SG4 predicts that CaZnSi (space group Imma) has an electronic density of states near the Fermi level (within about 0.2 eV) of 0.333 states/eV per atom. TM predicts that VWCo2Sb2 (space group P-4m2) has an electronic density of states near the Fermi level (within about 0.2 eV) of 0.888 states/eV per atom, a spin polarization around the Fermi energy of 84.08 % and a largest on-site spin moment of 1.939 μB. mBJ gives Al2CO (space group P-4m2) (biaxial ε∥ = +2%, (001) plane) a calculated minimum vertical band gap of 2.688 eV. LDA predicts that TiCoAuGa (space group I-4m2) (under an applied pressure of 4 GPa) has an electronic density of states near the Fermi level (within about 0.2 eV) of 0.525 states/eV per atom, a mean magnitude of the group velocity on the Fermi surface of 2.195 10⁵ m/s, a spin polarization around the Fermi energy of 25.65 % and a largest on-site spin moment of 0.814 μB. r2SCAN predicts that ZrTi2GeO8 (space group Pmmm) has a calculated band gap of 1.77 eV. PET-MAD-S 1.6 (machine-learned potential) predicts that delta-AuSn (space group P63/mmc) (-1% [0001] uniaxial strain) (remark: without LO-TO splitting) has a maximum zone-center phonon frequency (no LO-TO splitting) of 167 1/cm. LDA predicts that Al4PN2Sb (space group P-4m2) (remark: without LO-TO splitting) has a maximum zone-center phonon frequency (no LO-TO splitting) of 659 1/cm. HSE06 gives TaTi3C2N2 (space group P4/mmm) (cell parameters taken from HfTi3C2N2) a calculated band gap of 0.00 eV.